Simulation summary

compound; symmetry; case; theory; remark; result
TaNi6In; No. 123; -; AM05; -; density of states within about 0.4 eV of the Fermi energy 0.446 states/eV per atom
CaNiSb2; No. 129; -; DFT-PBEsol; -; density of states within about 0.4 eV of the Fermi energy 0.576 states/eV per atom
caesium tellurite; No. 143; Bi(Te), 1 in 6; SCAN; -; "net μ_spin per cell 1 μ_B; maximum site-projected spin moment 0.243 μ_B"
BeZnTe2; No. 122; Ga(Zn), 1 in 8; hybrid DFT (HSE06); -; "computed largest energy gap near the Fermi level 1.235 eV; computed energy gap between occupied and unoccupied states 0.000 eV"
MnCr2GeS6; No. 146; neutral H(i), 30-atom cell; HSE12; -; "computed energy gap between occupied and unoccupied states 0.000 eV; net μ_spin per cell 31.97 μ_B; maximum site-projected spin moment 4.477 μ_B"
RbTlZn2Sb2; P-3m1; (11-20) surface, 6.8 Å film; hybrid DFT (HSE06); -; computed band-gap energy 0.95 eV
TiW2Mn; -; (110)-oriented film, about 9 Å thick, with Zr for the outermost Ti; DFT-PBEsol; doubtful; magnetic moment per atom 0.20 μB per atom
TiTaNb6; No. 38; Zr(Nb) (site 2 of 4), 1 in 24; r2SCAN+rVV10; -; density of states within about 0.4 eV of the Fermi energy 1.373 states/eV per atom
Ba2Au5As3; No. 115; -; hybrid DFT (HSE06); doubtful: it includes the strain energy of another functional's geometry; formation enthalpy -0.50 eV/atom
Hf8In3GaC4; No. 44; -; DFT-PBEsol; -; computed band-gap energy 0.00 eV
ZrVSe4; No. 4; neutral Zr(V), 24-atom cell, from the pure elements; DFT (r2SCAN); doubtful: it includes the strain energy of another functional's geometry; ΔE_f -1.90 eV
MnCoPtAl; No. 216; -; DFT (LDA); doubtful: it includes the strain energy of another functional's geometry; formation enthalpy -0.42 eV/atom
TaMoS2Se2; -; P substituting for S (next to 2 Mo and 1 Ta) in a sheet, 1 in 12; r2SCAN+SOC; doubtful: it includes the strain energy of another functional's geometry; substitution energy 1.74 eV
YCoAl2; -; (001)-oriented film, about 14 Å thick, with Ge for the outermost Al; hybrid DFT (HSE06); -; computed band-gap energy 0.00 eV
BaTiF5; No. 15; -; PBEsol+U; -; maximum site-projected spin moment 0.918 μ_B
Ag2CdGeSTe3; No. 40; -; DFT (LDA); doubtful: it includes the strain energy of another functional's geometry; formation enthalpy -0.11 eV/atom
ScAgGa (100) surface; No. 71; 4.5 Å film; DFT (r2SCAN); -; electron work function 4.15 eV
Ta3Nb3W2C4; No. 156; -; DFT (r2SCAN); -; density of states within about 0.4 eV of the Fermi energy 0.350 states/eV per atom
CaGa4O7; No. 15; S(O) (site 1 of 4), 1 in 14; DFT (LDA); doubtful: it includes the strain energy of another functional's geometry; substitution energy 3.22 eV
Rh2PdAl3; No. 123; -; MS-PBEl; -; density of states within about 0.4 eV of the Fermi energy 0.305 states/eV per atom
Ba2CPNBr2; No. 8; -; GLLB-SC; -; harmonic average of the effective mass of holes over crystal directions 2.221 mₑ
K2PbSn2Se4; No. 12; -; DFT-PBEsol; doubtful; harmonic average of the effective mass of holes over crystal directions 0.260 mₑ
YPd2Si2; -; (100)-oriented film, about 8 Å thick, with Ni for the outermost Pd; optB86b-vdW; doubtful; density of states within about 0.2 eV of the Fermi energy 0.593 states/eV per atom
strontium tin oxide; No. 74; -; SCAN; doubtful: it includes the strain energy of another functional's geometry; formation enthalpy -2.55 eV/atom